Simulation summary

| Compound | Symmetry | Case | Functional | True tensile stress σ at ε = 1% [GPa] | True tensile stress σ at ε = 2.5% [GPa] | True tensile stress σ at ε = 5% [GPa] | True tensile stress σ at ε = 7.5% [GPa] | True tensile stress σ at ε = 10% [GPa] | True tensile stress σ at ε = 12.5% [GPa] |
|---|---|---|---|---|---|---|---|---|---|
| TaAl3 | I4/mmm | D022 structure, under a constant hydrostatic pressure of 4 GPa, in tension along [100], other stresses relaxed, stress and strain counted from the hydrostatic state | r2SCAN meta-GGA | 2.40 | 5.94 | 11.6 | 16.7 | 20.9 | 24.1 |